Calculations on monoclinic Mg2ZnAl (space group Cm, #8) with DFT-r2SCAN yield a resistivity times mean free path along worst axis of 10.2 ×10⁻¹⁶ Ω m².
Calculations on orthorhombic Y7Rh20B14 (space group Fmmm, #69) with DFT-r2SCAN yield a resistivity times mean free path along worst axis of 26.6 ×10⁻¹⁶ Ω m².
With r2SCAN+rVV10, we obtain for orthorhombic Eu5Cd2Sb5F (space group Cmcm, #63) a resistivity times mean free path along worst axis of 211 ×10⁻¹⁶ Ω m² and a spin polarisation of current of -21 %.
With DFT-r2SCAN, we obtain for orthorhombic Zr2TiN3 (space group Immm, #71) a resistivity times mean free path along worst axis of 8.83 ×10⁻¹⁶ Ω m².
Calculations on Ca3Zn2Sn4 (space group C2/m) with DFT-r2SCAN yield a resistivity times mean free path along worst axis of 79.0 ×10⁻¹⁶ Ω m².
With DFT-r2SCAN, we obtain for tetragonal Ti10PtSb5 (space group I422, #97) a resistivity times mean free path along worst axis of 54.7 ×10⁻¹⁶ Ω m².
With DFT-r2SCAN, we obtain for tetragonal Cu2GeSiAs4 (space group I-4, #82) a resistivity times mean free path along worst axis of 18.7 ×10⁻¹⁶ Ω m².
With DFT-r2SCAN, we obtain for ZrCuAl (space group P-62m) a resistivity times mean free path along worst axis of 37.5 ×10⁻¹⁶ Ω m².